{"compound": "Si(111):H (1 H on each outermost Si)", "system": "recoil ejection of SiH from the surface, same velocity given to every atom of SiH at 50° from the outward normal, random unshadowed azimuth, Si-Si bonds to the surface: 3, Si 1.50 Å beneath the highest atom, 1.15 nm² cell, T = 0 K", "method": "r2SCAN molecular dynamics", "remark": "not checked against measurements", "outward kinetic energy left to the SiH once it has escaped (estimated after a recoil of 10.3 eV) [eV]": 0.02, "outward kinetic energy left to the SiH once it has escaped (estimated after a recoil of 13.53 eV) [eV]": 1.02, "outward kinetic energy left to the SiH once it has escaped (estimated after a recoil of 15.6 eV) [eV]": 1.56}